DFT results

We ran HSE06-D3(BJ)//r2SCAN+rVV10 on the reaction SiCl2(g) → SiCl2* (addition to dangling bonds; the Si atom bridges the two sites) at the two atoms of one dimer (bare Ge and bare Ge) on Si(001)-(2×1) with all other surface sites capped by Cl (2.36 nm² supercell) (remark: not checked against measurements; one of the step's bonds has already formed) and found that its reactant adsorption energy (negative if bound) is -1.56 eV.

We ran DFT-PBEsol on the band of the Ge-Si stretch of SiH2 bonded to C and Ge (mixed with the motion of the slab's own bonds; one mode per cell) at the reacting site after the step SiH3CH3(g) → SiH2CH3* + H* (at the two atoms of one dimer (bare Si and bare Ge)) on clean (2 × 1) Si(001) surface (2.4 nm² surface cell) (remark: the product may have lower forms) and found that its mean length of the bonds involved in the stretch is 2.382 angstrom.

We ran LDA on r2SCAN+rVV10 geometries on an MFM capacitor at 0 V (ferroelectric: tetragonal P4mm PbTiO$_3$ (001), both electrodes: Pt (001)) (17 cation-containing layers, PbO facing the electrodes, film at -3% equibiaxial strain, face-centred cubic Pt strained into registry with it, atomically abrupt, monodomain) (remark: the same calculation in r2SCAN+rVV10 missed its lab check; a band edge may be pinned at the Fermi level; includes any change in the interface's bonding) and found that its change in electron barrier height on polarisation reversal (pointing away from the electrode minus towards it) is 0.74 eV.

When Mo on Si's site in 4H-SiC (space group P63mc) (in its lowest form at each charge) is calculated with DFT-HSE06 (remark: not checked against measurements), the defect relaxation volume in charge state +2 at E$_F$ = E$_{VBM}$ is 5.0 Å3, the ΔV$_{rel}$ (q = +2, E$_F$ = E$_C$) is 5.7 Å3, the dE_f/dε_∥ ((001) biaxial strain, tension positive, charge state +2, E$_F$ = E$_{VBM}$) is -214 meV/% and the dE_f/dε (uniaxial stress ∥ [100], tensile ε > 0, q = +2, E$_F$ = E$_{VBM}$) is -85 meV/%.

We ran harmonic transition-state theory on r2SCAN+rVV10//rev-vdW-DF2 on surface decomposition of Ru(CO)* to Ru* + CO* over Ru(10$\bar{1}$5) (remark: the same calculation in rev-vdW-DF2 missed its lab check on barriers; an earlier saddle may be higher) and found that its base-10 logarithm of the forward reaction rate constant in s⁻¹ at 200 °C is 10.5, its base-10 logarithm of the forward reaction rate constant in s⁻¹ at 300 °C is 10.8, its base-10 logarithm of the forward reaction rate constant in s⁻¹ at 400 °C is 11.1 and its log10 of the reverse rate constant in s⁻¹ at 300 °C, per site at unit coverages is 10.6.

We ran r2SCAN+rVV10 on the reaction Si-N + H2O → Si-OH + H-N of one molecule with one Si-N bond in silicon-rich hydrogenated amorphous silicon nitride (SiN:H) with 13% H (modelled as Si52N56H16) (at one 1.73 Å bond picked as typical, with the attacked Si bonded to 1 H, 2 N and 1 Si, and the leaving N to 3 Si at angles of 108° and 127° to the bond, with the molecule beside it, before it reacts) (remark: the glass is a bond-switching model; other bonds change too) and found that its distance between the attacked Si and the leaving N is 1.73 angstrom, its Si(attacked)–O(molecule) distance is 4.16 angstrom, its d(O_molecule–H_transferred) is 0.97 angstrom and its N···H distance (leaving atom to transferred atom) is 4.72 angstrom.

We ran r2SCAN+rVV10 on a short-circuited MoN(0001)/Hf$_{0.5}$Zr$_{0.5}$O$_2$(001)/MoN(0001) capacitor with a polar Pca2_1 film and Mo-terminated electrodes (8 cation planes thick, ordered alloy, NiAs-type MoN strained to fit the film, abrupt single-domain model, polarization counted from cubic fluorite, planes counted from the interface that the polarization points away from) (remark: not checked against measurements; the electrode is strained by up to 8.1%) and found that its g(E$_F$) for cation layer 1 is 0.047 per eV per cation, its g(E$_F$) for cation layer 2 is 0.0046 per eV per cation, its g(E$_F$) for cation layer 3 is 0.00016 per eV per cation, its g(E$_F$) for cation layer 4 is 1.3e-05 per eV per cation, its g(E$_F$) for cation layer 5 is 4.4e-05 per eV per cation and its g(E$_F$) for cation layer 6 is 0.00043 per eV per cation.

When SiH2 adsorbed on α-cristobalite SiO2(101) with 2.4 OSiMe3 and 2.4 OH per nm² (coverage 0.61 per nm², reacted: SiCH5 (with CH3 from the surface, on Si)) is calculated with ωB97M-V//r2SCAN+rVV10 (remark: not checked against measurements; one of several forms of this termination; other products may be lower), the adsorption energy with surface reaction, referenced to the gas-phase molecule (exothermic negative) is -2.42 eV.

We ran PBEsol ΔSCF on r2SCAN+rVV10 geometries on a C atom (bonded to 2 C and O, and to Ni of the surface) of intact adsorbed acetylacetone (enol) on bare NiSi(010), in the setting Pnma, whose b is the shortest axis (coverage 0.89 per nm²) (remark: not checked against measurements; the thin slab distorts; the surface is metastable, as it has a lower form) and found that its core-level C 1s binding-energy shift (relative to C bonded to O and 2 C in gaseous Hacac, 1.31, 1.38 and 1.49 Å from its heavy neighbours, after adding the adsorbate-free surface's work function) is -1.86 eV.

When the reaction RuCp2 → Ru(C5H5)* + C5H5* (RuCp2 = bis(cyclopentadienyl)ruthenium) on clean (111) surface of copper (surface cell area 0.88 nm²) is calculated with r2SCAN+rVV10 (remark: the saddle may be that of another motion), the smallest of the 5 scissile ruthenium–carbon bond distances at the transition state is 2.18 angstrom, the longest ruthenium–carbon distance in the transition state among the 5 such bonds broken in the reaction is 3.94 angstrom and the TS imaginary frequency (lower bound) is 70 cm⁻¹.

When an O atom (bonded to W) of gaseous tetrachlorooxotungsten (WOCl4) (isolated, in vacuum) is calculated with r2SCAN on r2SCAN+rVV10 geometries, the ground-state Bader charge of O is -0.72 e and the Q$_{Bader}$ of O (final state, incl. core-hole charge) is -0.46 e.

We ran HSE06 on r2SCAN geometries on the (111) intrinsic stacking fault in CdTe (space group #216) (3% out-of-plane tensile strain, with work against the resulting constant stress counted in the energy) (remark: not checked against measurements) and found that its fault energy per unit area is 6.8 mJ/m².

When the reaction Mo(CO)6 → Mo(CO)5* + CO* at a full inhibitor layer of acetylacetone (enol) (bound by Hacac → C5H7O2* + ½ H2; 3.3 per nm²) on clean (110) surface of molybdenum (in-plane cell area 1.54 nm², pressure of the gas 10 Pa) is calculated with transition-state theory on r2SCAN+rVV10 (remark: not checked against measurements; a by-product's leaving isn't counted; from a constrained structure, not a true saddle; the product can fall back, so it assumes a further step that takes 1 s; with estimated vibrations), the common logarithm of the net per-site reaction rate in s⁻¹ at 150 °C, competition from other reactions ignored is -21.6, the common logarithm of the net per-site reaction rate in s⁻¹ at 250 °C, competition from other reactions ignored is -20.4 and the common logarithm of the net per-site reaction rate in s⁻¹ at 350 °C, competition from other reactions ignored is -19.5.

When MeCHO adsorbed on bare β-Mo2N(001) (0.69 intact molecules per nm²) is calculated with r2SCAN+rVV10 (remark: the surface is metastable, as it has a lower form), the surface deformation energy is 0.38 eV, the ΔE$_{def}$ of the adsorbate is 2.08 eV, the adsorbate-surface interaction energy E$_{int}$ at the adsorbed geometry is -4.69 eV and the E$_{ads}$,nl (nonlocal dispersion part of the adsorption energy) is -0.39 eV.

We ran ωB97M-V//r2SCAN+rVV10 on the reaction SnCl* + F* + HCl(g) → SnCl2* + HF(g) at a top Sn atom (originally bonded to 6 F) on SnF$_4$(001) (1.65 nm² supercell) (remark: not checked against measurements; a state may be metastable) and found that its reaction energy of the ligand uptake step is 0.39 eV.

We ran rev-vdW-DF2//r2SCAN+rVV10 on SiCl$_4$ adsorbed on the clean β-Si$_3$N$_4$(10$\bar{1}$0) surface (coverage 0.76 per nm², reacted: split into SiCl2 (on N) and 2 × Cl (on Si), 2 Si-Cl bonds opened) (remark: not checked against measurements; other products may be lower) and found that its adsorption energy with surface reaction, referenced to the gas-phase molecule (exothermic negative) is -6.22 eV.

We ran LAK on r2SCAN geometries on an O atom (neighbours In at 2.09 Å (which has 4 O), In at 2.13 Å (4 O), Zn at 2.15 Å (4 O), Zn at 2.16 Å (4 O); 2.55 Å from the defect) at an O vacancy (charge +1; the missing O was bonded to 2 In and 1 Ga; nearest metals Ga at 1.7 Å, In at 2.0 Å, In at 2.3 Å, Ga at 3.3 Å and Zn at 3.8 Å) in amorphous InGaZnO4 of low density (4.75 g/cm³) (remark: a learned potential made the glass; this form is never the stable one in HSE06) and found that its s-orbital spin population in the atom's PAW sphere is 0.005 electrons and its p-projected spin density integrated over the atomic PAW sphere is 0.061 electrons.

When the gas-phase dissociative ionization e⁻ + RuCpH(CO)2 → RuCp(CO)2 + H⁺ + 2 e⁻ is calculated with B2GP-PLYP-D3(BJ)//ωB97X-D3(BJ) (remark: not checked against measurements), the thermochemical threshold E$_{th}$(0 K) is 16.76 eV.

We ran PBE0-D3(BJ)//ωB97X-D3(BJ) on gaseous NCl (name: nitrogen monochloride) (remark: not checked against measurements) and found that its vertical ionization potential is 11.26 eV, its adiabatic ionisation energy is 11.00 eV and its vertical electron affinity (VEA) is 0.42 eV.

When the gas-phase DI channel e⁻ + SnHBr$_3$ → 2e⁻ + SnBr$_3$⁺ + H is calculated with B2GP-PLYP-D3(BJ)//ωB97X-D3(BJ) (remark: not checked against measurements), the thermochemical threshold E$_{th}$(0 K) is 10.93 eV.

When the initial uptake of tetrakis(dimethylamido)molybdenum after the inhibitor bis(dimethylamino)dimethylsilane (100 Pa; a layer with a one-molecule gap in each cell wherever it stays) on bare Mo(110) versus amorphous Si3N4 with 4.3 NH2 and 4.3 NH per nm² (precursor at 10 Pa) is calculated with transition-state theory on r2SCAN+rVV10 (no better than guessing on published processes) (remark: this method missed its lab check on sticking probabilities; first steps on ideal surfaces, not a film's selectivity; one patch of a glass that a learned potential made; the limits are for a further step that takes 1 s or no time; the reference surface relaxed to a lower form; the slab has a lower form; this approach missed its lab check on selectivity; uptake on Mo(110) is rough), the log10 uptake-rate ratio, Mo(110) over Si$_3$N$_4$, at 250 °C (lower bound) is 3.1, the log10 uptake-rate ratio, Mo(110) over Si$_3$N$_4$, at 350 °C (lower bound) is 0.3, the upper estimate of log10 of the uptake rate on Mo(110) relative to Si$_3$N$_4$ at 250 °C is 5.7 and the upper estimate of log10 of the uptake rate on Mo(110) relative to Si$_3$N$_4$ at 350 °C is 5.9.

When amorphous Ti60Ni40 (begun with parallel moments) is calculated with DFT-r2SCAN (remark: a learned potential made the glass), the net magnetic moment is 0.04 μB/atom.

When SnCl4 adsorbed on amorphous Si$_2$N$_2$O slab bearing NH$_2$ (1.7 nm⁻²), OH (3.4 nm⁻²) and NH (3.4 nm⁻²) (surface cell area 1.18 nm²) is calculated with transition-state theory on ωB97M-V//r2SCAN+rVV10 (remark: not checked against measurements; one patch of a glass that a learned potential made; the slab has a lower form), the Arrhenius activation energy of molecular desorption at 250 °C is 1.19 eV, the 150 °C rate constant for desorption as the intact molecule, as log10(k/s⁻¹) is 4.2, the 250 °C rate constant for desorption as the intact molecule, as log10(k/s⁻¹) is 6.9, the 350 °C rate constant for desorption as the intact molecule, as log10(k/s⁻¹) is 8.8 and the 450 °C rate constant for desorption as the intact molecule, as log10(k/s⁻¹) is 10.1.

We ran scalar-relativistic MP2 on a single gas-phase pair of neutral Cr and Xe atoms (energies in the center-of-mass system, classical scattering by the repulsive branch of the lowest state identified) (remark: not checked against measurements; less sure, as one determinant describes the pair poorly) and found that its MTCS at 100 eV is 4.76 Å², its MTCS at 300 eV is 2.90 Å², its MTCS at 1000 eV is 1.51 Å² and its MTCS at 3000 eV is 0.784 Å².